DFT results

We ran OFR2 on AsSeBr (space group P3m1, trigonal) and found that its energy at which optical absorption first reaches 10 per micrometre is 1.586 eV, its reflectance at 589 nm is 42.42 %, its 589 nm refractive index is 4.461, its Im(ñ) at 589 nm is 1.082, its 193 nm refractive index is 0.703 and its Im(ñ) at 193 nm is 1.569. We ran DD-r2SCANH on NaZrPO5 (space group C2/c, monoclinic) (+3.6% biaxial strain parallel to (001)) and found that its energy at which optical absorption first reaches 10 per micrometre is 7.885 eV, its reflectance at 589 nm is 5.950 %, its 589 nm refractive index is 1.645, its Im(ñ) at 589 nm is 0.000 and its 193 nm refractive index is 1.853. When Ba2FeH6 (space group Fm-3m) is calculated with PBE0, the energy at which optical absorption first reaches 10 per micrometre is 5.532 eV, the reflectance at 589 nm is 10.53 %, the 589 nm refractive index is 1.961, the Im(ñ) at 589 nm is 0.000, the 193 nm refractive index is 2.516 and the Im(ñ) at 193 nm is 0.292. We ran DFT (PBEsol) on GaAlSTeSe (space group P1, triclinic) (-1% biaxial strain parallel to (100)) and found that its energy at which optical absorption first reaches 10 per micrometre is 2.403 eV, its reflectance at 589 nm is 30.86 %, its 589 nm refractive index is 3.495, its Im(ñ) at 589 nm is 0.125, its 193 nm refractive index is 1.644 and its Im(ñ) at 193 nm is 2.339.